First-principles data

Compound; Space group; Method; Real part of the dielectric function at 633 nm; Imaginary relative permittivity (2nk) at 633 nm
Ni₂YCa; R3m, rhombohedral; r2SCAN+rVV10; -3.8; 12
Al₈Mn₄Eu; I4/mmm, tetragonal; DFT (r2SCAN); 0.69; 15
cubic Laves phase Pt₂Ca; -; DFT (r2SCAN); -6.2; 16
Al₂InPdSc₄; R3̄m, rhombohedral; DFT (r2SCAN); 1.6; 18